DFT results

Y$_2$CI$_2$, substitutional Hf on the Y site (Hf$_{\mathrm{Y}}$) in a sheet, 1/14 substitution; r2SCAN; length of lattice vector a 3.853 Å; vertical height h between the lowest and highest atoms 6.991 Å; mean dopant–neighbour distance over the 3 closest atoms 2.289 Å; per-atom area change ΔA/A$_0$ -1.196 %
In5Ga2As3Sb4 [Cm], neutral Sb-on-In antisite (site 5 of 5), 42-atom cell, from the pure elements; r2SCAN; defect formation enthalpy ΔH$_f$ 1.61 eV
ordered GaP$_{0.25}$Sb$_{0.75}$ [R3m], substitutional Si on the Sb site (Si$_{\mathrm{Sb}}$) (site 2 of 3), 1/12 substitution; PBEsol; N(E) within ~0.4 eV of E$_F$ 0.142 states/eV per atom
Sn3Ge5 [P-4m2], neutral H interstitial, 32-atom cell; r2SCAN; N(E) within ~0.4 eV of E$_F$ 0.117 states/eV per atom
CdHg$_2$ZnS$_4$ [C2]; PBEsol; conduction-band effective mass 0.05 m0
Sr$_2$CaAg$_6$, (10$\bar{1}$0)-oriented slab, approximately 7 Å in thickness, {11-20}-oriented in the parent hexagonal frame, copper in place of the outermost silver; HSE06 (remark: doubtful: the k-mesh, or the interpolation on it, may be too coarse); vacuum work function 3.09 eV
Nb$_2$IrSi$_2$ [C2/m], substitutional Al on the Si site (Al$_{\mathrm{Si}}$) (next to 1 Ir, 7 Nb and 1 Si), 1/12 substitution; HSE06; N(E) within ~0.4 eV of E$_F$ 0.345 states/eV per atom
PtNiAl3 [P3m1]; PBEsol; volume per atom 14.7 Å³/atom